Calculated properties

Crystal, System, Method, "Principal hyperfine value of Be-9, smallest in magnitude [MHz]", Principal ⁹Be hyperfine coupling of middle magnitude [MHz], ⁹Be hyperfine eigenvalue with the largest magnitude [MHz]
monoclinic Ga₂O₃, "Liᵢ–Be_Ga, charge +1, spin 1/2, on the Ga site with 4 O at a mean 1.84 Å, about Cs symmetry, nucleus: Be with 3 O at 1.56 to 1.58 Å and 1 Li at 2.34 Å, part of the defect, 2.74 Å from the atom with the most spin", HSE06, -0.46, 0.75, 0.91
GaN, "Be_Ga–Be_Ga, charge -1, spin 1/2, about Cs symmetry, nucleus: Be with 4 N at 1.77 to 1.83 Å, part of the defect, 1.77 Å from the atom with the most spin", HSE06, 1.96, 5.06, 5.60
cubic diamond (C), "O_C–Be_C, charge +1, spin 1/2, about Cs symmetry, nucleus: Be with 3 C at 1.63 to 1.75 Å and 1 O at 1.64 Å, part of the defect, 1.75 Å from the atom with the most spin", HSE06, -4.18, 7.46, 7.77